With LDA, we obtain for B2 CoFe (Pm-3m) (remark: doubtful: the average over energy may be far from the value at the Fermi level itself, and can even change the other way) a density of states within about 0.4 eV of the Fermi energy of 0.972 states/eV per atom and a spin polarisation of the electronic states near the Fermi level of -50.96 %.
Calculations on Cl_Se in ordered HfSe0.5Te1.5 (P3m1) (1 in 4) with optB88-vdW yield a density of states within about 0.4 eV of the Fermi energy of 0.424 states/eV per atom.
Calculations on neutral Sn_Si (site 2 of 2) in SnSi2Ge3 (P3m1) (24-atom cell) with PBE yield a density of states within about 0.4 eV of the Fermi energy of 0.076 states/eV per atom.
With LAK, we obtain for neutral H_i in MoZrN2 (P-6m2) (32-atom cell) a density of states within about 0.4 eV of the Fermi energy of 0.390 states/eV per atom.
Calculations on Si substituting for Al (site 2 of 3) in Ni2Al5 (R-3m) (1 in 20) with TPSS yield a density of states within about 0.4 eV of the Fermi energy of 0.389 states/eV per atom.
With PBE, we obtain for Ag substituting for Zn (12-fold site) in Ta4Zn5 (I4/mmm) (10% Ag) a density of states within about 0.4 eV of the Fermi energy of 0.507 states/eV per atom.
With r²SCAN+D3(BJ), we obtain for neutral Se_Te in HfSeTe (P3m1) (27-atom cell) a density of states within about 0.4 eV of the Fermi energy of 0.113 states/eV per atom.
Calculations on Bi_Si in Mn5Si3-type Y5Si3 (8.33% Bi) with r2SCAN yield a density of states within about 0.4 eV of the Fermi energy of 0.566 states/eV per atom.